We ran optB86b-vdW on an antiparallel bilayer of GaSe-type InTe in AbbA CbbC stacking (sites lettered from the bottom, anions in capitals) (remark: not checked against measurements) and found that its wavenumber of the rigid-layer shear mode is 13.9 cm^-1 and its rigid-layer breathing mode frequency is 19.3 cm^-1.
When parallel-stacked bilayer MgI2 (AbC AbC) (sites lettered from the bottom, anions in capitals) is calculated with rev-vdW-DF2 (remark: not checked against measurements), the wavenumber of the rigid-layer shear mode is 13.1 cm^-1 and the rigid-layer breathing mode frequency is 25.8 cm^-1.
We ran optB86b-vdW on a bilayer of PtSSe (Se-Pt-S from the bottom) on PtSSe (S-Pt-Se from the bottom) in AbC BcA stacking (sites lettered from the bottom, anions in capitals) (remark: not checked against measurements) and found that its wavenumber of the rigid-layer shear mode is 13.2 cm^-1 and its rigid-layer breathing mode frequency is 27.2 cm^-1.
When a bilayer of GaSe-type GaInSe2 (Se-In-Ga-Se from the bottom) on GaSe-type GaInSe2 (Se-Ga-In-Se from the bottom) in AbbA CbbC stacking (sites lettered from the bottom, anions in capitals) is calculated with rev-vdW-DF2 (remark: not checked against measurements), the wavenumber of the rigid-layer shear mode is 13.0 cm^-1 and the rigid-layer breathing mode frequency is 23.0 cm^-1.
When a parallel bilayer of Bi2Te3 in AbCaB AbCaB stacking (sites lettered from the bottom, anions in capitals) is calculated with optB86b-vdW (remark: not checked against measurements), the wavenumber of the rigid-layer shear mode is 8.7 cm^-1 and the rigid-layer breathing mode frequency is 18.2 cm^-1.
We ran rev-vdW-DF2 on a Ga2SSe bilayer of GaSe-type layers in AbbA CbbC stacking, the lower layer Se-Ga-Ga-S and the upper S-Ga-Ga-Se from the bottom (sites lettered from the bottom, anions in capitals) (remark: not checked against measurements) and found that its wavenumber of the rigid-layer shear mode is 16.3 cm^-1 and its rigid-layer breathing mode frequency is 26.4 cm^-1.